Calculated properties

PET-OMat-S (machine-learned potential) gives Cd2HgZnSe4 [Cm] (+1.6% biaxial strain in the (001) plane) an average volume per atom of 29 Å³ per atom.

PET-MAD-S 1.6 (machine-learned potential) predicts that Li2ZnSiSe4 [I-4] has an average volume per atom of 23 Å³ per atom.